formula; system; functional; remark; result
hydroxylated m-HfO₂(-111) with terminal and bridging OH coverages of 2.3 and 2.3 nm⁻²; "C atom (in C5H5Co; bonded to H, 2 C and Co; one of 5 alike) of the adsorbed product of the step O-H* + CoCp2 → O-Co(C5H5)* + CpH, coverage 0.76 per nm²"; r2SCAN on r2SCAN+rVV10 geometries; the product may have lower forms; "atoms-in-molecules (AIM) charge on C in the ground state -0.24 e; range of initial-state C 1s core-level shifts among like atoms (max − min) 0.12 eV"
clean (111) surface of copper; "C atom (bonded to 3 H and N; one of 8 alike) of intact adsorbed Ge(NMe2)4, coverage 1.14 per nm²"; r2SCAN on r2SCAN+rVV10 geometries; the hole is probably overscreened in this small cell; "q_Bader(C) with the core hole (hole charge included) -0.81 e; gain in QTAIM electron population of the adsorbate due to the core hole (exaggerates the charge transfer) 0.44"
Ru(0001)-(1×1)-H with H in all fcc hollows; "C atom (bonded to 3 H and C; one of 4 alike) of intact adsorbed SiH2(NEt2)2, coverage 0.63 per nm²"; r2SCAN on r2SCAN+rVV10 geometries; at best metastable, as a reacted form is lower; "atoms-in-molecules (AIM) charge on C in the ground state 0.03 e; q_Bader(C) with the core hole (hole charge included) -1.10 e; gain in QTAIM electron population of the adsorbate due to the core hole (exaggerates the charge transfer) 0.40; range of initial-state C 1s core-level shifts among like atoms (max − min) 0.21 eV"
a-SiO₂ functionalized with OH at 4.1 groups/nm²; "C atom (in C2H7O2Si; bonded to 3 H and O) of the adsorbed product of the step O-SiMe(OMe)2* + H2O → O-SiMe(OH)(OMe)* + MeOH (earlier: SiMe(OMe)3 binds at O-H and loses OMe as MeOH), coverage 0.69 per nm²"; r2SCAN on r2SCAN+rVV10 geometries; "one small patch, and a learned potential made the glass; the surface is metastable, as it has a lower form; the product may have lower forms"; "atoms-in-molecules (AIM) charge on C in the ground state 0.51 e; q_Bader(C) with the core hole (hole charge included) -0.54 e; gain in QTAIM electron population of the adsorbate due to the core hole (exaggerates the charge transfer) 0.06"
AlN(0001) with 0.75 F per top-layer Al atom; C atom (bonded to 2 O and C) of intact adsorbed acetic acid, coverage 1.00 per nm²; r2SCAN on r2SCAN+rVV10 geometries; "the slab has an unscreened polarization field; a bond of the surface opens"; atoms-in-molecules (AIM) charge on C in the ground state 1.52 e
hydroxylated hexagonal La2O3(0001), with 10.0 OH per nm²; "C atom (in C8H20N2OTa; bonded to 2 H, N and C; one of 2 alike) of the adsorbed product of the step O-Ta(NtBu)(NEt2)2* + H2O → O-Ta(NtBu)(NEt2)(OH)* + HNEt2 (earlier: Ta(NtBu)(NEt2)3 binds at O-H and loses NEt2 as HNEt2), coverage 0.83 per nm²"; r2SCAN on r2SCAN+rVV10 geometries; "one of several forms of this termination; the surface is metastable, as it has a lower form; the product may have lower forms; a little less sure, as it converged slowly"; "q_Bader(C) with the core hole (hole charge included) -0.72 e; gain in QTAIM electron population of the adsorbate due to the core hole (exaggerates the charge transfer) 0.14"